[DFT-PBEsol] Ag1 In2 Ni1 (Imm2): lowest optical phonon at the zone centre (negative if imaginary) = 70.02 cm⁻¹
[DFT-PBEsol] Ca5Mg4Al (P4/mmm): lowest optical phonon at the zone centre (negative if imaginary) = 64.79 cm⁻¹